First-principles data

compound	case	method	remark	bond dissociation energy at 0 K [eV]
gas-phase dissociation ZnCl2(OMe2) → ZnCl(OMe2) + Cl	-	r2SCAN-D4//ωB97X-D3(BJ)	not checked against measurements	4.60
cleavage of the SiBr2I–Cl bond in gas-phase SiClBr2I	-	B2GP-PLYP-D3(BJ)//ωB97X-D3(BJ)	not checked against measurements	4.34
the gas-phase dissociation MoBr2(CO)2 → MoBr(CO)2 + Br	-	CCSD(T)//ωB97X-D3(BJ)	not checked against measurements; a ground state's spin is unsure	3.41
cleavage of the CI2–Br bond in gas-phase CBrI2	-	CCSD(T)//ωB97X-D3(BJ)	not checked against measurements	2.36
cleavage of the Cu(OH)–Cl bond in gas-phase CuCl(OH)	-	ωB97M-V//ωB97X-D3(BJ)	not checked against measurements; the double hybrid and the other functionals disagree	3.10
the gas-phase dissociation FeBr(CO)2 → Fe(CO)2 + Br	-	CCSD(T)//ωB97X-D3(BJ)	not checked against measurements; a ground state's spin is unsure; spin-contaminated	3.44
gas-phase dissociation SbHMe2 → SbMe2 + H	-	CCSD(T)//ωB97X-D3(BJ)	not checked against measurements	2.80
GeCl(NH2)3(g) dissociating to GeCl(NH2)2(g) and NH2(g)	-	r2SCAN-D4//ωB97X-D3(BJ)	not checked against measurements	3.41
the gas-phase dissociation IrFCl2 → IrFCl + Cl	-	B2GP-PLYP-D3(BJ)//ωB97X-D3(BJ)	not checked against measurements	2.50
cleavage of the RhCl3–Cl bond in gas-phase RhCl4	-	PBE0-D3(BJ)//ωB97X-D3(BJ)	not checked against measurements; a ground state's spin is unsure	2.05
IrCl(NH2)(g) dissociating to IrCl(g) and NH2(g)	-	B2GP-PLYP-D3(BJ)//ωB97X-D3(BJ)	not checked against measurements; a ground state's spin is unsure; spin-contaminated	3.42
gas-phase dissociation SiH3(nBu) → SiH2(nBu) + H	-	ωB97M-V//ωB97X-D3(BJ)	not checked against measurements	3.97
CoBr(CO)2(g) dissociating to CoBr(CO)(g) and CO(g)	-	r2SCAN-D4//ωB97X-D3(BJ)	not checked against measurements	1.29
gas-phase dissociation Hf(iPr)(OMe)3 → Hf(iPr)(OMe)2 + OCH3	-	B2GP-PLYP-D3(BJ)//ωB97X-D3(BJ)	not checked against measurements	5.49
the gas-phase dissociation SiMe3(O2CH) → SiMe2(O2CH) + CH3	-	ωB97M-V//ωB97X-D3(BJ)	not checked against measurements	3.96
cleavage of the CuO–O bond in gas-phase CuO2	-	ωB97M-V//ωB97X-D3(BJ)	not checked against measurements; the double hybrid and the other functionals disagree; a ground state's spin is unsure	2.53
the gas-phase dissociation GaMe2(AsH3) → GaMe(AsH3) + CH3	-	r2SCAN-D4//ωB97X-D3(BJ)	not checked against measurements	1.59
gas-phase dissociation SiCl2(SMe) → SiCl2 + SMe	-	r2SCAN-D4//ωB97X-D3(BJ)	not checked against measurements	2.14
cleavage of the IrF–F bond in gas-phase IrF2	-	r2SCAN-D4//ωB97X-D3(BJ)	not checked against measurements	4.77
gas-phase dissociation FeCpH(CO)2 → FeCp(CO)2 + H	-	B2GP-PLYP-D3(BJ)//ωB97X-D3(BJ)	not checked against measurements; spin-contaminated	3.05
cleavage of the InF2(CO)–F bond in gas-phase InF3(CO)	-	B2GP-PLYP-D3(BJ)//ωB97X-D3(BJ)	not checked against measurements	4.57
gas-phase dissociation ZnCl2(NCMe) → ZnCl2 + MeCN	NCMe: acetonitrile	PBE0-D3(BJ)//ωB97X-D3(BJ)	not checked against measurements	0.62
gas-phase dissociation Et2S → CH3CH2S + C2H5	parent molecule: diethyl sulfide	r2SCAN-D4//ωB97X-D3(BJ)	not checked against measurements	2.77
the gas-phase dissociation SiF3(OPh) → SiF3 + OPh	-	r2SCAN-D4//ωB97X-D3(BJ)	not checked against measurements	4.27
gas-phase dissociation SnMe2(OH) → SnMe(OH) + CH3	-	B2GP-PLYP-D3(BJ)//ωB97X-D3(BJ)	not checked against measurements	1.17
the gas-phase dissociation SbOCl → SbCl + O	-	ωB97M-V//ωB97X-D3(BJ)	not checked against measurements	4.34
gas-phase dissociation C6H5I → C6H4I (SMILES Ic1[c]cccc1) + H	parent molecule: iodobenzene	PBE0-D3(BJ)//ωB97X-D3(BJ)	not checked against measurements	4.67
cleavage of the Ti(NH2)–F bond in gas-phase TiF(NH2)	-	ωB97M-V//ωB97X-D3(BJ)	not checked against measurements	6.47
gas-phase dissociation MoOCl(OMe) → MoOCl + OCH3	-	ωB97M-V//ωB97X-D3(BJ)	not checked against measurements	4.06
Ga(OAc)3(g) dissociating to Ga(OAc)2(g) and OAc(g)	-	ωB97M-V//ωB97X-D3(BJ)	not checked against measurements	4.66
gas-phase dissociation MoO2MeCl → MoO2Cl + CH3	-	r2SCAN-D4//ωB97X-D3(BJ)	not checked against measurements	2.90
Lu–Br bond in gas-phase LuBr	-	CCSD(T)//ωB97X-D3(BJ)	not checked against measurements; includes a large, rough spin-orbit shift; an atom's spin-orbit lowering may be too small	4.93